Simulation summary

Compound  Space group  System  Method  Remark  Result
ordered MgSe₀.₂₅Te₀.₇₅  P-4m2  -  DFT-PBEsol  doubtful: two programs disagree under PBEsol  volume per atom 31 Å³/atom
Al₂PbSi₂O₈  P-3  -  hybrid DFT (HSE06)  -  formation energy -2.8 eV per atom
In₄Ni₃Co  Im-3m  -  DFT (LDA)  -  net magnetic moment μ 0.0 μB/atom
Al₄P₂AsSb  Pmm2  at 2 GPa  DFT (r2SCAN)  -  lowest zone-centre optic mode frequency (negative when imaginary) 74.29 cm^-1; directionally averaged lattice thermal conductivity κL at 300 K 39.95 W/m·K; average lattice thermal conductivity of the isotopically pure crystal at 300 K 40.65 W/m·K
BaLaAgS3  Cmcm  +3% uniaxial strain along [001]  vdW-DF-C09  -  strain energy 5.446 meV/atom; tension-positive uniaxial stress 2.259 GPa
TiPtSTe3  Pm  -  r2SCAN+D3(BJ)  -  lowest zone-centre optic mode frequency (negative when imaginary) 75.85 cm^-1
Hg₃BeS₄  I-42m  -1% biaxial strain in the (001) plane  DFT-PBEsol  without LO-TO splitting  highest phonon wavenumber at q = 0 (without LO–TO splitting) 515 cm^-1
Al₅GaN₅P  R3  -  PET-OMAD-S (machine-learned potential)  without LO-TO splitting  highest phonon wavenumber at q = 0 (without LO–TO splitting) 699 cm^-1
Ca₂CO₄  Pnma  on the lattice of Ca2SiO4  DFT-PBEsol  -  calculated bandgap energy 3.3 eV
ordered Nb₀.₄Ta₀.₆  C2/m  -  hybrid DFT (HSE06)  -  calculated bandgap energy 0.0 eV
InCoRuSc  F-43m  -  PET-OMat-S (machine-learned potential)  -  isotropic shear modulus μ (Hill approximation) 58.92 GPa; VRH-averaged elastic modulus E 154.5 GPa; elastic tensor component C11 204.7 GPa; elastic tensor component C12 102.6 GPa; elastic tensor component C44 64.83 GPa; ν (Hill average) 0.311
Sr3SSe2  Immm  -  r2SCAN-L  -  formation energy -2.3 eV per atom
InRb₂CsBr₃Cl  Pm  -  DFT (r2SCAN)  -  average high-frequency dielectric constant 2.840; directionally averaged long-wavelength refractive index 1.685
Cd₂ZnMg₂S₅  Imm2  -  DFT (r2SCAN)  -  direction-averaged hole mass mh (harmonic mean) 0.667 m_e; highest Γ-point phonon frequency of the simulation cell 360.7 cm^-1; enthalpy of mixing ΔH_mix from the Imm2 end members Mg₂Zn₃S₅ and Mg₂Cd₃S₅ 2.027 meV/atom
TlTa₃  P4/mmm  at 4.5 GPa  DFT (r2SCAN)  -  lattice parameter a 3.425 Å; lattice constant c 6.298 Å; calculated density 16.80 g/cc; average distance from each atom to its closest neighbor 2.858 Å; minimum first-shell distance around Tl 2.956 Å; distance from thallium to the furthest atom in its first coordination sphere 3.425 Å
KScSSe  P3m1  -  DFT-PBEsol  -  volume per atom 26 Å³/atom